Computed values

Q: What does rev-vdW-DF2 give for Lu2ScBiO6 (space group R3)?
A: The computed Eg (direct) is 3.131 eV.

Experiment gives ZnS (F-43m) a static permittivity of 8.3 (sphalerite, mineral).
Q: What does r²SCAN+D4 give for zincblende zinc sulphide?
A: The εs is 8.4.